Simulation summary

With HSE06 on r2SCAN geometries, we obtain for a Zn atom (bonded to 5 O; 2.43 Å from the defect) at interstitial H (charge +1; as a hydroxyl; nearest metals Zn at 2.3 Å, Zn at 2.4 Å, In at 2.6 Å, Zn at 2.7 Å and Ga at 2.9 Å) in low-density a-InGaZnO$_{4}$ (ρ = 4.75 g/cm³) (remark: such values missed their lab check; a learned potential made the glass) a zinc-67 quadrupolar coupling C_Q of -16.4 MHz.